DFT (PBEsol) predicts that rhombohedral Cu$_{3}$InO$_{2}$ [#166] has a bulk modulus of 58 GPa.